Computed values

formula, symmetry, system, method, remark, result, measured
Ni₂CoGe, F4̄3m, -, GGA-PBEsol, -, density 9.435 g/cm³; avg. NN distance r_NN 2.423 Å; length of lattice vector a 5.596 Å; average nearest-neighbor distance at the 8-coordinate Ge site 2.423 Å, -
Heusler TiCo₂Sn, -, -1.5% biaxial strain in the (110) plane, GGA-PBEsol, -, density 8.892 g/cm³; avg. NN distance r_NN 2.557 Å; minimum distance from Ti to its nearest neighbors 2.553 Å; d_max from Ti to its first coordination shell 2.615 Å; relative change in the (110) interplanar spacing 1.199 %, "unstrained TiCo2Sn (AlCu2Mn type, Fm-3m): density 8.49 g/cm³ (X-ray density)"
Eu₃Zn₆Al₃SiGe₂, C2, -, GGA-PBEsol, -, density 6.641 g/cm³; avg. NN distance r_NN 2.592 Å; length of lattice vector a 5.808 Å; cell parameter along the b axis 10.88 Å; unit cell dimension c 9.165 Å; angle between the a and c axes of the conventional cell 107.8 degrees, -
Pd₅Li, Cmmm, -, r²SCAN, -, density 10.30 g/cm³; avg. NN distance r_NN 2.713 Å; length of lattice vector a 3.846 Å; cell parameter along the b axis 11.72 Å; unit cell dimension c 3.856 Å; average nearest-neighbor distance at the 12-coordinate Li site 2.721 Å, -
Pb₂HgS₂Cl₂, C2/m, -, rev-vdW-DF2, -, density 6.207 g/cm³; avg. NN distance r_NN 2.723 Å; length of lattice vector a 14.23 Å; cell parameter along the b axis 4.183 Å; angle between the a and c axes of the conventional cell 125.3 degrees; average nearest-neighbor distance at the 6-coordinate Cl site 3.247 Å, -
Co₂SbO₆, P3̄1m, -, r²SCAN, -, density 6.575 g/cm³; avg. NN distance r_NN 1.880 Å; length of lattice vector a 4.775 Å; unit cell dimension c 4.293 Å; average nearest-neighbor distance at the 6-coordinate Sb site 2.013 Å, -
AlLu2TaO7, Cmcm, -, r²SCAN, -, density 8.314 g/cm³; avg. NN distance r_NN 2.036 Å; length of lattice vector a 7.500 Å; cell parameter along the b axis 10.26 Å; unit cell dimension c 6.956 Å; average nearest-neighbor distance at the 8-coordinate Al site 2.387 Å, -
Cd₄SSe₂Te, R3m, -, r²SCAN, -, density 5.399 g/cm³; avg. NN distance r_NN 2.640 Å; length of lattice vector a 4.368 Å; unit cell dimension c 42.85 Å; average nearest-neighbor distance at the 4-coordinate Cd site 2.679 Å, -
Rb2TlGaCl6, P4/mmm, -, r²SCAN, -, density 3.580 g/cm³; avg. NN distance r_NN 2.787 Å; length of lattice vector a 5.423 Å; unit cell dimension c 10.37 Å; average nearest-neighbor distance at the 2-coordinate Ga site 2.279 Å, -
WVS₄, Cm, -, r2SCAN+D3(BJ), -, density 5.784 g/cm³; avg. NN distance r_NN 2.357 Å; length of lattice vector a 12.09 Å; cell parameter along the b axis 3.170 Å; unit cell dimension c 5.504 Å; angle between the a and c axes of the conventional cell 98.75 degrees, -
Sc₄IrCoFe₂, R3̄m, -, GGA-PBEsol, -, density 7.561 g/cm³; avg. NN distance r_NN 2.646 Å; length of lattice vector a 4.386 Å; unit cell dimension c 21.46 Å; average nearest-neighbor distance at the 8-coordinate Fe site 2.685 Å, -
CrRu₃, Pm3̄m, -, GGA-PBEsol, -, density 11.41 g/cm³; avg. NN distance r_NN 2.634 Å; length of lattice vector a 3.726 Å; average nearest-neighbor distance at the 12-coordinate Ru site 2.634 Å, -
Y₃Cu₄As₄, Immm, -, r²SCAN, -, density 6.745 g/cm³; avg. NN distance r_NN 2.550 Å; length of lattice vector a 3.908 Å; cell parameter along the b axis 4.016 Å; unit cell dimension c 25.75 Å; avg. 1NN shell distance (Cu site) 2.406 Å, -
InF3, R-3c, +0.75% biaxial strain in the (0001) plane, GGA-PBEsol, -, density 4.702 g/cm³; avg. NN distance r_NN 2.084 Å; minimum distance from In to its nearest neighbors 2.084 Å; d_max from In to its first coordination shell 2.084 Å; relative change in the (0001) interplanar spacing -0.479 %, "unstrained InF3 (hexagonal, R-3c): density 4.39 g/cm³ (298 K)"
Pb₂GeSi, R3m, -, r²SCAN, -, density 6.941 g/cm³; avg. NN distance r_NN 2.645 Å; length of lattice vector a 4.383 Å; unit cell dimension c 44.45 Å; average nearest-neighbor distance at the 4-coordinate Pb site 2.822 Å, -
Y₃Co₃Ge, Cmcm, -, r²SCAN, -, density 6.646 g/cm³; avg. NN distance r_NN 2.553 Å; length of lattice vector a 4.037 Å; unit cell dimension c 12.66 Å; average nearest-neighbor distance at the 4-coordinate Ge site 2.469 Å, -
Ba3CaRh2O8, P-3m1, -, r²SCAN, -, density 5.655 g/cm³; avg. NN distance r_NN 2.091 Å; length of lattice vector a 5.825 Å; unit cell dimension c 7.853 Å; average nearest-neighbor distance at the 4-coordinate Rh site 1.897 Å, -
Hf₄Ni₄TlInSb₂, I4̄, -, r²SCAN, -, density 11.20 g/cm³; avg. NN distance r_NN 2.611 Å; length of lattice vector a 6.070 Å; unit cell dimension c 12.17 Å; average nearest-neighbor distance at the 8-coordinate Ni site 2.632 Å, -
Ni₅Al₃, P3m1, -, GGA-PBEsol, -, density 6.522 g/cm³; avg. NN distance r_NN 2.430 Å; length of lattice vector a 2.641 Å; unit cell dimension c 15.78 Å; average nearest-neighbor distance at the 12-coordinate Ni site 2.545 Å, Ni5Al3 (Cmmm): density 6.7 g/cm³
HfTaSnTe₆, P3m1, -, r2SCAN+D3(BJ), -, density 7.600 g/cm³; avg. NN distance r_NN 2.870 Å; length of lattice vector a 3.930 Å; unit cell dimension c 20.32 Å; average nearest-neighbor distance at the 3-coordinate Te site 2.870 Å, -
Cs₂Ca₂PAs, P2₁/m, -, HSE, -, density 3.453 g/cm³; avg. NN distance r_NN 3.186 Å, -
Zr₆SiP₂, P6̄2m, -, r²SCAN, -, density 6.170 g/cm³; avg. NN distance r_NN 2.750 Å; length of lattice vector a 7.183 Å; unit cell dimension c 3.839 Å; average nearest-neighbor distance at the 9-coordinate P site 2.838 Å, -
Al₄N₂PSb, Cm, -, r2SCAN+rVV10, -, density 3.684 g/cm³; avg. NN distance r_NN 2.002 Å; length of lattice vector a 12.36 Å; cell parameter along the b axis 3.369 Å; unit cell dimension c 6.386 Å; angle between the a and c axes of the conventional cell 101.9 degrees, -
CaCrO₂, P4/mmm, -, r²SCAN, not the ground state, density 4.255 g/cm³; avg. NN distance r_NN 2.097 Å; length of lattice vector a 3.916 Å; unit cell dimension c 3.158 Å; average nearest-neighbor distance at the 4-coordinate Cr site 1.958 Å, -